Computed values

Within r2SCAN, La2Mg4CoPt (Amm2) is found to have an elastic constant (C11) of 79.7 GPa, an elastic constant (C12) of 48.2 GPa, an elastic constant (C13) of 27.3 GPa, an elastic constant (C22) of 72.6 GPa, an elastic constant (C23) of 42.8 GPa and an elastic constant (C33) of 94.3 GPa. Within r²SCAN+U, Mg₃FeAl₁₂Si₄O₃₆B₄ (Pm) is found to have an elastic constant (C46) of 0.1 GPa. Within r2SCAN, AlFeGe (P4₂/mmc) is found to have an elastic constant (C11) of 236 GPa, an elastic constant (C12) of 3.1 GPa, an elastic constant (C13) of 53.3 GPa, an elastic constant (C33) of 257 GPa, an elastic constant (C44) of 75.2 GPa and an elastic constant (C66) of 36.5 GPa. Within r2SCAN, Cs₃PO₃S (P2₁/m) is found to have an elastic constant (C46) of -0.3 GPa. Within r2SCAN, PtCoY₂Si₄ (Amm2) is found to have an elastic constant (C11) of 196 GPa, an elastic constant (C12) of 84.0 GPa, an elastic constant (C13) of 135 GPa, an elastic constant (C22) of 189 GPa, an elastic constant (C23) of 95.4 GPa and an elastic constant (C33) of 212 GPa. Within r2SCAN, CaCu2O3 (Cmmm) is found to have an elastic constant (C44) of 15.5 GPa, an elastic constant (C55) of 20.4 GPa and an elastic constant (C66) of 124 GPa. Within r²SCAN+rVV10, Bi₃Y₈SbTe₄ (R-3m) is found to have an elastic constant (C11) of 112 GPa, an elastic constant (C12) of 33.1 GPa, an elastic constant (C13) of 48.7 GPa, an elastic constant (C33) of 93.5 GPa, an elastic constant (C44) of 55.3 GPa and an elastic constant (C14) of -22.8 GPa. ReEr₂C₂ (Pnma) was studied in r2SCAN, where its elastic constant (C44) equals 58.7 GPa, its elastic constant (C55) equals 100 GPa and its elastic constant (C66) equals 74.3 GPa. C₁₂H₂₀N₄O₁₂P₄ (P-1) was studied in r²SCAN+rVV10, where its elastic constant (C45) equals -2.5 GPa, its elastic constant (C46) equals 0.5 GPa and its elastic constant (C56) equals -5.7 GPa. Zn₃Sc₂Y (P4/mmm) was studied in r2SCAN, where its elastic constant (C11) equals 110 GPa, its elastic constant (C12) equals 58.8 GPa, its elastic constant (C13) equals 58.5 GPa, its elastic constant (C33) equals 114 GPa, its elastic constant (C44) equals 63.5 GPa and its elastic constant (C66) equals 66.7 GPa. Co₅NbSc₄ (P4/mmm) was studied in r2SCAN, where its elastic constant (C11) equals 212 GPa, its elastic constant (C12) equals 69.9 GPa, its elastic constant (C13) equals 64.5 GPa, its elastic constant (C33) equals 203 GPa, its elastic constant (C44) equals 65.0 GPa and its elastic constant (C66) equals 64.4 GPa. Within r²SCAN+U, MnRb₄F₆ (R-3c) is found to have an elastic constant (C11) of 47.6 GPa, an elastic constant (C12) of 20.9 GPa, an elastic constant (C13) of 18.9 GPa, an elastic constant (C33) of 71.1 GPa, an elastic constant (C44) of 16.4 GPa and an elastic constant (C14) of -0.8 GPa. Within r²SCAN+rVV10, Y6AsTe3S2 (C2/m) is found to have an elastic constant (C46) of 24.7 GPa. Sc4PTe2Se (P2/m) was studied in r2SCAN, where its elastic constant (C44) equals 61.4 GPa, its elastic constant (C55) equals 58.2 GPa, its elastic constant (C66) equals 51.6 GPa, its elastic constant (C15) equals -15.5 GPa, its elastic constant (C25) equals 16.5 GPa and its elastic constant (C35) equals -0.1 GPa. Bi₂La₆SbSe₃ (C2/m) was studied in r²SCAN+rVV10, where its elastic constant (C46) equals -10.9 GPa. Within r2SCAN, Ba2Hf3O8 (C2/m) is found to have an elastic constant (C46) of -1.7 GPa.